Simulation summary

We ran r2SCAN+rVV10 with HSE06 band edges on Mn_Ba in Ba3P2Se8 in P2_1/c (Wyckoff site 4e at 0.42, 0.52, 0.33, growth conditions giving the lowest defect formation energy) and found that its energy of formation for net charge +3 with the electron chemical potential at the VBM is 1.85 eV, its energy of formation for net charge +2 with the electron chemical potential at the VBM is 1.80 eV, its energy of formation for net charge +1 with the electron chemical potential at the VBM is 1.78 eV, its energy of formation for net charge 0 with the electron chemical potential at the VBM is 1.89 eV and its energy of formation for net charge -1 with the electron chemical potential at the VBM is 3.91 eV. We ran r2SCAN with HSE06 band edges on B_i in cristobalite-type BAsO4 (optimal growth conditions for forming the defect) (remark: further charges may be stable) and found that its energy of formation for net charge +3 with the electron chemical potential at the VBM is -4.03 eV, its energy of formation for net charge +1 with the electron chemical potential at the VBM is -0.36 eV, its energy of formation for net charge 0 with the electron chemical potential at the VBM is 4.23 eV and its energy of formation for net charge -1 with the electron chemical potential at the VBM is 9.24 eV. We ran r2SCAN with HSE06 band edges on La_Ba in V2MgAg2BaO8 in P-3 (host decomposition products as atomic reservoirs) (remark: further charges may be stable) and found that its energy of formation for net charge +1 with the electron chemical potential at the VBM is -0.83 eV and its energy of formation for net charge 0 with the electron chemical potential at the VBM is 2.76 eV. We ran r2SCAN+rVV10 with HSE06 band edges on W_S in I-WCu2S4 (optimal growth conditions for forming the defect) (remark: further charges may be stable) and found that its energy of formation for net charge +3 with the electron chemical potential at the VBM is 6.64 eV. When W_Ta in Ta2Sr4O9 in P6_3/m (optimal growth conditions for forming the defect) is calculated with r2SCAN with HSE06 band edges, the energy of formation for net charge +1 with the electron chemical potential at the VBM is -3.23 eV, the energy of formation for net charge 0 with the electron chemical potential at the VBM is 1.02 eV, the energy of formation for net charge -1 with the electron chemical potential at the VBM is 5.82 eV and the energy of formation for net charge -2 with the electron chemical potential at the VBM is 11.06 eV. When a vanadium-for-Bi substitution in Bi2O6Se in Ccce (host decomposition products as atomic reservoirs) is calculated with r2SCAN with HSE06 band edges, the energy of formation for net charge +2 with the electron chemical potential at the VBM is -0.80 eV, the energy of formation for net charge 0 with the electron chemical potential at the VBM is 1.64 eV, the energy of formation for net charge -1 with the electron chemical potential at the VBM is 4.29 eV and the energy of formation for net charge -2 with the electron chemical potential at the VBM is 5.84 eV. We ran r2SCAN+rVV10 with HSE06 band edges on interstitial In in In7GaP8 in F-43m (in the growth that favours it most) (remark: further charges may be stable) and found that its energy of formation for net charge +3 with the electron chemical potential at the VBM is 0.66 eV, its energy of formation for net charge +2 with the electron chemical potential at the VBM is 0.91 eV, its energy of formation for net charge +1 with the electron chemical potential at the VBM is 1.41 eV and its energy of formation for net charge 0 with the electron chemical potential at the VBM is 2.81 eV. We ran r2SCAN with HSE06 band edges on Nb vacancy in Ba3ZnNb2O9 in P-3m1 (in the growth that favours it most) and found that its energy of formation for net charge +3 with the electron chemical potential at the VBM is 0.43 eV, its energy of formation for net charge +2 with the electron chemical potential at the VBM is 1.81 eV, its energy of formation for net charge 0 with the electron chemical potential at the VBM is 4.02 eV, its energy of formation for net charge -1 with the electron chemical potential at the VBM is 5.92 eV, its energy of formation for net charge -2 with the electron chemical potential at the VBM is 8.39 eV and its energy of formation for net charge -3 with the electron chemical potential at the VBM is 10.79 eV. When O_i in Zn3CaO4 in Cm (optimal growth conditions for forming the defect) is calculated with r2SCAN with HSE06 band edges (remark: further charges may be stable), the energy of formation for net charge +1 with the electron chemical potential at the VBM is 0.69 eV. We ran r2SCAN+rVV10 with HSE06 band edges on B_i in Tl3BSe3 in P2_1/m (optimal growth conditions for forming the defect) (remark: further charges may be stable) and found that its energy of formation for net charge +3 with the electron chemical potential at the VBM is 1.63 eV, its energy of formation for net charge +2 with the electron chemical potential at the VBM is 1.82 eV, its energy of formation for net charge +1 with the electron chemical potential at the VBM is 1.95 eV, its energy of formation for net charge 0 with the electron chemical potential at the VBM is 2.48 eV and its energy of formation for net charge -1 with the electron chemical potential at the VBM is 3.33 eV. We ran r2SCAN with HSE06 band edges on N_O in reidite (ZrSiO4) (optimal growth conditions for forming the defect) (remark: further charges may be stable) and found that its energy of formation for net charge +2 with the electron chemical potential at the VBM is -0.29 eV. We ran r2SCAN with HSE06 band edges on O_N in cubic Hf3N4 in I-43d (host decomposition products as atomic reservoirs) (remark: further charges may be stable) and found that its energy of formation for net charge +1 with the electron chemical potential at the VBM is -0.01 eV and its energy of formation for net charge 0 with the electron chemical potential at the VBM is 1.93 eV. When Mn_Ta in Ta2Cu3Tl3S8 in C2 (optimal growth conditions for forming the defect) is calculated with r2SCAN+rVV10 with HSE06 band edges, the energy of formation for net charge 0 with the electron chemical potential at the VBM is 0.74 eV. We ran r2SCAN with HSE06 band edges on Pb_Bi in BiLuO3 in C2/c (optimal growth conditions for forming the defect) and found that its energy of formation for net charge +1 with the electron chemical potential at the VBM is 0.01 eV. We ran r2SCAN with HSE06 band edges on O_F in L-Mg2NF (optimal growth conditions for forming the defect) (remark: further charges may be stable) and found that its energy of formation for net charge 0 with the electron chemical potential at the VBM is 1.83 eV and its energy of formation for net charge -1 with the electron chemical potential at the VBM is 2.86 eV. We ran r2SCAN with HSE06 band edges on Hf_Zr in Zr3HfO8 in I-42m (Wyckoff position 4d (0, 0.5, 0.25), growth conditions most favorable for the defect) and found that its energy of formation for net charge +2 with the electron chemical potential at the VBM is -2.44 eV, its energy of formation for net charge +1 with the electron chemical potential at the VBM is -0.70 eV and its energy of formation for net charge 0 with the electron chemical potential at the VBM is 0.06 eV. We ran r2SCAN with HSE06 band edges on a vanadium-for-Y substitution in Cs3YP2O8 in P2_1 (Wyckoff 2a (0.16, 0.15, 0.66), at the chemical potential limit that most favors the defect) and found that its energy of formation for net charge +2 with the electron chemical potential at the VBM is -4.13 eV, its energy of formation for net charge +1 with the electron chemical potential at the VBM is -2.62 eV, its energy of formation for net charge 0 with the electron chemical potential at the VBM is 0.00 eV, its energy of formation for net charge -1 with the electron chemical potential at the VBM is 4.25 eV and its energy of formation for net charge -2 with the electron chemical potential at the VBM is 10.84 eV. We ran r2SCAN with HSE06 band edges on W_Ga in GaInZnO4 in R3m (optimal growth conditions for forming the defect) (remark: further charges may be stable) and found that its energy of formation for net charge +3 with the electron chemical potential at the VBM is -5.69 eV and its energy of formation for net charge +2 with the electron chemical potential at the VBM is -3.42 eV. We ran r2SCAN with HSE06 band edges on O_N in ZnBa2N2 in I4/mmm (optimal growth conditions for forming the defect) (remark: further charges may be stable) and found that its energy of formation for net charge +1 with the electron chemical potential at the VBM is -0.36 eV. When Cu_Zn in smithsonite (ZnCO3) in R-3c (optimal growth conditions for forming the defect) is calculated with r2SCAN with HSE06 band edges, the energy of formation for net charge 0 with the electron chemical potential at the VBM is 0.20 eV. When Ge_B in Cd2B2O5 in P-1 (Wyckoff 2i, x = 0.33, y = 0.33, z = 0.66, growth conditions giving the defect its lowest formation energy) is calculated with r2SCAN with HSE06 band edges, the energy of formation for net charge +1 with the electron chemical potential at the VBM is -1.41 eV. We ran r2SCAN+rVV10 with HSE06 band edges on Si_P in rock-salt LaP in Fm-3m (optimal growth conditions for forming the defect) and found that its energy of formation for net charge +1 with the electron chemical potential at the VBM is 1.10 eV. When Ti_Nb in Ba3Nb2O18P4 in P-1 (optimal growth conditions for forming the defect) is calculated with r2SCAN with HSE06 band edges, the energy of formation for net charge 0 with the electron chemical potential at the VBM is 1.67 eV and the energy of formation for net charge -1 with the electron chemical potential at the VBM is 3.21 eV. When Sb on Ge's site in Ag2MgGeO4 in I-4 (in equilibrium with the phases into which the crystal would decompose) is calculated with r2SCAN with HSE06 band edges, the energy of formation for net charge +1 with the electron chemical potential at the VBM is 0.71 eV, the energy of formation for net charge 0 with the electron chemical potential at the VBM is 2.65 eV and the energy of formation for net charge -1 with the electron chemical potential at the VBM is 5.25 eV.